Simulation summary

Y2MgF8 (C2/m), electrons | HSE06 with spin–orbit coupling | S (600 K, doping 1e+18 cm⁻³): -520 uV/K | S (600 K, doping 1e+19 cm⁻³): -324 uV/K | S (600 K, doping 1e+20 cm⁻³): -142 uV/K | S (600 K, doping 1e+21 cm⁻³): -68 uV/K